{"formula": "S3W", "sg": "Imma, No. 74", "xc": "DFT-PBEsol", "ρ [g/cm³]": 6.183, "mean nearest-neighbour distance [Å]": 2.289, "unit cell dimension a [Å]": 6.718, "length of lattice vector b [Å]": 8.116, "c-axis lattice parameter [Å]": 5.517, "mean distance between the S site and its first-shell neighbors [Å]": 2.302}
{"formula": "Ag5Co4Sn3", "sg": "P3m1, No. 156", "xc": "DFT-PBEsol", "magnetic moment [μB/atom]": 0.35}
{"formula": "ordered Sn0.3125Ge0.0625Si0.625", "sg": "P2, No. 3", "xc": "PET-MAD-S 1.6 (machine-learned potential)", "lowest optical phonon frequency at Γ (imaginary shown as negative) [cm-1]": 60.01}
{"formula": "SnSSe", "case": "sheet", "xc": "optB88-vdW", "E_form [eV/atom]": -0.37}
{"formula": "calcite-type BGaO3", "case": "+1% (10-10) biaxial strain", "xc": "mBJ", "remark": "doubtful", "hole effective mass (harmonic mean over directions) [m_0]": 2.181}
{"formula": "CdMgSn2O6", "sg": "R3", "case": "+1.2% biaxial strain in the (11-20) plane", "xc": "DFT-HSE06", "remark": "doubtful: it includes the strain energy of another functional's geometry", "strain-induced change in total energy [meV atom⁻¹]": 8.096}
{"formula": "FeIn2S4", "sg": "Fd-3m, No. 227", "case": "FM state", "xc": "DFT-PBE", "magnetic moment [μB/atom]": 0.57}
{"formula": "InN3Sc2", "sg": "Immm, No. 71", "xc": "SCAN", "theoretical E_gap [eV]": 1.56}